Simulation summary

crystal  space group  system  theory  remark  defect formation energy [eV]
Sr2MgAg4Ga3  P-4m2  neutral Ga interstitial, 30-atom cell, from the pure elements  PBEsol  -  0.90
orthorhombic V13Mo3  Amm2, orthorhombic  neutral point defect Va_Mo (next to 3 Mo and 11 V), Mo-rich case, periodic cell with 32 atoms  SCAN+rVV10  doubtful: it includes the strain energy of another functional's geometry  3.21